Q: What does r2SCAN give for PuRuAsH2 (space group Cmcm, No. 63)?
A: The volume is 12 Å³/atom.

Task: estimate the r2SCAN result for Y2MoRu5B2 (space group P4/mbm, No. 127).
Answer: volume 14 Å³/atom

Q: What does r2SCAN+rVV10 give for RbMg4As2P (space group P4/mmm, No. 123)?
A: The volume is 25 Å³/atom.

Task: estimate the r2SCAN result for HfMoCr (space group Imma, No. 74).
Answer: volume 17 Å³/atom

Task: estimate the r2SCAN result for Pt12ZnSn3 (space group P4/mmm, No. 123).
Answer: volume 16 Å³/atom

Q: What does r2SCAN give for CaLa2Sc2In5 (space group P4/mbm, No. 127)?
A: The volume is 27 Å³/atom.

Task: estimate the r2SCAN+rVV10 result for AgPbUS4 (space group Imma, No. 74).
Answer: volume 24 Å³/atom

Task: estimate the r2SCAN result for Sc4IrPd2Zn (space group R-3m, No. 166).
Answer: volume 18 Å³/atom

Task: estimate the r2SCAN+rVV10 result for Ca2TeI2 (space group R-3m, No. 166).
Answer: volume 37 Å³/atom

Q: What does r2SCAN+rVV10 give for CsLiGa2I8 (space group R-3)?
A: The volume is 39 Å³/atom.

Task: estimate the r2SCAN+rVV10 result for Li2ThSnCl8 (space group P-1, No. 2).
Answer: volume 27 Å³/atom

Task: estimate the r2SCAN result for HfRhPtGa (space group I-4m2, No. 119).
Answer: volume 16 Å³/atom

Task: estimate the r2SCAN result for Ta3V3Pt2 (space group Pmm2, No. 25).
Answer: volume 16 Å³/atom

Task: estimate the r2SCAN result for BaSr2MoN4 (space group Pmn21, No. 31).
Answer: volume 20 Å³/atom

Q: What does r2SCAN give for La6Pd13Cd4 (space group Im-3m, No. 229)?
A: The volume is 21 Å³/atom.

Task: estimate the r2SCAN+rVV10 result for C12H14CdN4O7S (space group Cc, No. 9).
Answer: volume 10 Å³/atom

Task: estimate the r2SCAN result for HfRuRh2B (space group P4/mmm).
Answer: volume 14 Å³/atom

Task: estimate the r2SCAN+rVV10 result for Ba2SiAs2 (space group P21/c, No. 14).
Answer: volume 31 Å³/atom

Q: What does r2SCAN+rVV10 give for TlInThCl6 (space group P-31c, No. 163)?
A: The volume is 34 Å³/atom.

Q: What does r2SCAN give for Tm5Ir4Si10 (space group P4/mbm, No. 127)?
A: The volume is 17 Å³/atom.

Q: What does r2SCAN give for BaZnGa (space group Cmce)?
A: The volume is 29 Å³/atom.

Task: estimate the r2SCAN+rVV10 result for La3BiTe3 (space group R-3, No. 148).
Answer: volume 37 Å³/atom

Task: estimate the r2SCAN result for La3Cu3Ga (space group Cmcm).
Answer: volume 23 Å³/atom

Task: estimate the r2SCAN+rVV10 result for SrCa2US6 (space group R3, No. 146).
Answer: volume 26 Å³/atom